Calculated properties

Experiment gives HgTe (F-43m) an electron affinity of 5.5 eV. Calculations on the (11-20) face of wurtzite HgTe (film 6.9 angstroms in thickness) with GGA-PBEsol yield an electron affinity of 4.0 eV.